First-principles data

We ran DFT-PBEsol on ZnCdGa4O8 in F-43m and found that its volume is 11.0 Å³ per atom.